Computed values

We ran r²SCAN on ThB6 [Pm-3m] (+1.6% biaxial strain in the (001) plane, other dimensions held) and found that its density of states within about 0.2 eV of the Fermi energy is 0.225 states/eV per atom, its energy relative to the unstrained structure is 8.683 meV atom⁻¹ and its mean in-plane normal stress in the tension-positive convention is 8.436 GPa.